First-principles data

r2SCAN meta-GGA run on ScRhIn5 (P4/mmm) finished: DOS near E_F (about ±0.4 eV) = 0.328 states/eV per atom
HSE06 hybrid DFT run on Hf3Zr3MnSn2 (P-62m), As substituting for Sn, 25% As finished: DOS near E_F (about ±0.4 eV) = 0.698 states/eV per atom
HSEsol run on SnHgCu2SeTe3 (Cm), Br_{Se}, 1 of 4 replaced finished: DOS near E_F (about ±0.4 eV) = 0.097 states/eV per atom
r2SCAN+rVV10 run on Heusler AlCo2Ti (Fm-3m), Sc_{Ti}, 1 of 8 replaced finished: DOS near E_F (about ±0.4 eV) = 0.362 states/eV per atom, spin polarization near E_F = 82.25 %, total spin moment per cell = 7 μB, largest local magnetic moment (spin contribution) = 0.763 μB
r2SCAN meta-GGA run on intermetallic IrIn6 (P4/mmm) finished: DOS near E_F (about ±0.4 eV) = 0.439 states/eV per atom
r2SCAN+D3(BJ)+SOC run on intermetallic Sc5In2Al (Fmmm), Zn_{Al}, 1 of 4 replaced finished: DOS near E_F (about ±0.4 eV) = 1.088 states/eV per atom
HSE06 hybrid DFT run on niobium tungsten molybdenum telluride NbW2MoTe8 (P3m1) finished: DOS near E_F (about ±0.4 eV) = 0.238 states/eV per atom
HSE06 hybrid DFT run on intermetallic NbCu2 (P63/mmc), Vac_{Cu}⁰ (site 2 of 2), 36-atom supercell finished: DOS near E_F (about ±0.4 eV) = 0.839 states/eV per atom
DFT (PBEsol) run on intermetallic Ag3Sn (I4/mmm), Vac_{Ag}⁰ (site 2 of 2), 32-atom supercell (remark: doubtful) finished: DOS near E_F (about ±0.4 eV) = 0.275 states/eV per atom
OFR2 run on niobium selenide Nb5Se4 (I4/m) finished: DOS near E_F (about ±0.4 eV) = 0.552 states/eV per atom
HSE06 hybrid DFT run on intermetallic La3RuIn (R3c), Pb_{In}, 1 of 6 replaced finished: DOS near E_F (about ±0.4 eV) = 0.500 states/eV per atom
rev-vdW-DF2 run on TiNiCuZn (F-43m), Zr substituting for Ti, 1 in 8 finished: DOS near E_F (about ±0.4 eV) = 0.713 states/eV per atom